Simulation summary

Calculations on NiWO$_{4}$ in P2/c, monoclinic (spins alternating (100) planes) with SCAN (remark: doubtful: it includes the strain energy of another functional's geometry) yield an energy relative to the ferromagnetic start of -17.32 meV per Ni atom. With PBE, we obtain for Ni$_{2}$SiO$_{4}$ in Fd-3m, cubic (no spin) an energy relative to the ferromagnetic start of 808.9 meV per Ni atom. Calculations on BaNi2PAs in P4mm (spins alternating (001) planes) with TPSS (remark: doubtful: it includes the strain energy of another functional's geometry) yield an energy relative to the ferromagnetic start of -2.17 meV per Ni atom. With RPBE, we obtain for BiNiO$_{3}$ in R3c, rhombohedral (no spin) an energy relative to the ferromagnetic start of 45.40 meV per Ni atom. With PBEsol, we obtain for NiCO$_{3}$ in R-3c, rhombohedral (spins alternating (10-10) planes) (remark: doubtful: it includes the strain energy of another functional's geometry) an energy relative to the ferromagnetic start of -20.36 meV per Ni atom. Calculations on Pt$_{2}$Ni$_{5}$ in R-3m, rhombohedral (no spin) with PBEsol yield an energy relative to the ferromagnetic start of 51.33 meV per Ni atom. With PW91, we obtain for Pd$_{4}$Ni$_{3}$ in R-3m, rhombohedral (spins alternating (11-20) planes) (remark: doubtful: it includes the strain energy of another functional's geometry) an energy relative to the ferromagnetic start of 90.10 meV per Ni atom. Calculations on Pd$_{2}$NiCd in Pmm2, orthorhombic (spins alternating (001) planes) with PBE (remark: doubtful: it includes the strain energy of another functional's geometry) yield an energy relative to the ferromagnetic start of -0.14 meV per Ni atom. With r2SCAN+rVV10, we obtain for NiAu in P4/mmm (no spin) (remark: doubtful: it includes the strain energy of another functional's geometry) an energy relative to the ferromagnetic start of 24.73 meV per Ni atom. With LAK, we obtain for Zn2Ni3O5 in R-3m (no spin) (remark: doubtful: it includes the strain energy of another functional's geometry) an energy relative to the ferromagnetic start of 1326 meV per Ni atom.